Calculated properties

With scattering in proportion to the density of states in PBEsol with spin-orbit coupling, we obtain for NaCl-type lanthanum monophosphide (temperature: 300) a thermopower of the undoped material at 300 K with DOS-proportional scattering of -49 μV/K.